Crystal  Space group  Method  Remark  Result
Mg1 Nb1  No. 221  MACE-MPA-0 (machine-learned potential)  doubtful: the cell is unstable against strain in DFT  elastic constant C$_{11}$ 64.08 GPa; elastic constant C$_{12}$ 129.3 GPa; elastic constant C$_{44}$ 105.9 GPa
Al2 Ba1 O6 Zr1  No. 123  rigid-ion Morse (force field)  -  elastic constant C$_{11}$ 230.0 GPa; elastic constant C$_{12}$ 232.1 GPa; elastic constant C$_{13}$ 137.8 GPa; elastic constant C$_{33}$ 315.4 GPa; elastic constant C$_{44}$ 106.5 GPa